DFT results

- wurtzite ZnO in P63mc, Mg on Zn's site next to a vacancy of Zn, charge +1, spin 3/2, about Cs symmetry, nucleus: Zn with 4 O at 1.94 to 2.01 Å, 3.97 Å from the atom with the most spin, mean of 2 alike: DD-PBE0 on HSE06 geometries (remark: the isotropic part lacks core polarization) isotropic ⁶⁷Zn hyperfine coupling a -6.16 MHz, axial ⁶⁷Zn hyperfine coupling b (A∥ = a + 2b) -0.61 MHz
- monoclinic IGZO (InGaZnO4) in P2/m, hydrogen–vacancy defect pair (H_i–V_In), Ga and Zn ordered in rows, charge -1, spin 1/2, on the In site with 6 O at a mean 2.19 Å, about Cs symmetry, nucleus: Zn with 5 O at 1.97 to 2.20 Å, 2.02 Å from the atom with the most spin: HSE06 (remark: the isotropic part lacks core polarization) isotropic ⁶⁷Zn hyperfine coupling a -17.5 MHz, axial ⁶⁷Zn hyperfine coupling b (A∥ = a + 2b) 1.98 MHz
- diamond cubic silicon, zinc–aluminum defect pair (Zn_Si–Al_Si), charge 0, spin 1/2, about Cs symmetry, nucleus: Zn with 3 Si at 2.32 to 2.39 Å and 1 Al at 2.88 Å, part of the defect, 2.39 Å from the atom with the most spin: PBEsol on HSE06 geometries (remark: the cell is far too small for this state; the isotropic part lacks core polarization) isotropic ⁶⁷Zn hyperfine coupling a -3.81 MHz, axial ⁶⁷Zn hyperfine coupling b (A∥ = a + 2b) 5.33 MHz